First-principles data

DFT-HSE06 gives interstitial F in α-Al2O3 (space group R-3c) a minimum F–Al interatomic distance in charge state +3 of 1.78 Å, a minimum F–Al interatomic distance in charge state +2 of 1.79 Å, a minimum F–Al interatomic distance in charge state +1 of 1.81 Å and a minimum F–Al interatomic distance in charge state -1 of 1.80 Å.